Compound, Symmetry, System, Method, Remark, Result
Zr3O, -, "thin film exposing the (10-10) face, approximately 8 Å thick, with S on the outermost O sites", DFT (PBEsol), -, workfunction 3.35 eV
W2P3, "C2/m, #12", "Se-for-P substitution (site 1 of 3), substituted fraction x = 1/18", r2SCAN meta-GGA, -, ΔE_sub 0.39 eV
La4PdSn3, "Pmm2, #25", "neutral Sn-on-La antisite defect (next to 2 La, 2 Pd and 5 Sn), periodic cell with 32 atoms", r2SCAN meta-GGA, -, mean radial displacement of the defect's first coordination shell (positive outward) -0.023 Å; largest host-atom relaxation distance 0.147 Å
famatinite Cu3SbS4, I-42m, "Ti substituting for Sb, 1 in 4", DFT-LDA, -, DOS near E_F (about ±0.4 eV) 0.405 states/eV per atom
Sr2Sb2Te, "I4/mmm, #139", -, SevenNet-0 (machine-learned potential), -, elastic modulus C44 1.75 GPa; Poisson's ratio from the Hill-averaged bulk and shear moduli 0.380
In3GaTe2Se2, "P3m1, #156", "neutral Ga-on-Te antisite defect (site 2 of 4), periodic cell with 48 atoms", rVV10, -, mean radial displacement of the defect's first coordination shell (positive outward) -0.393 Å; largest host-atom relaxation distance 0.554 Å
Sc2HfZrIr2Co2, "P-4m2, #115", -, PET-OMat-S (machine-learned potential), -, cell volume per atom 16.7 A^3/atom
ordered Cs0.2Rb0.8I, "Immm, #71", -, r2SCAN meta-GGA, -, enthalpy of formation -1.86 eV/atom
PdNi3In6, "P3m1, #156", -, BEEF-vdW, -, DOS near E_F (about ±0.2 eV) 0.337 states/eV per atom
Ca2MnI6, -, "S-for-I substitution in a sheet, substituted fraction x = 1/24", DFT (PBEsol), -, IP 5.82 eV
Al4Hf2ZrC6, "R-3m, #166", "Ga-for-Al substitution (site 1 of 2), substituted fraction x = 1/16", HSE06 hybrid DFT, -, DOS near E_F (about ±0.4 eV) 0.089 states/eV per atom
Ti4SiC2Sb, "P-6m2, #187", "neutral Sb-on-Ti antisite defect (site 1 of 2), 32-atom supercell, elemental reference states", HSE06 hybrid DFT, doubtful: it includes the strain energy of another functional's geometry, formation enthalpy 5.36 eV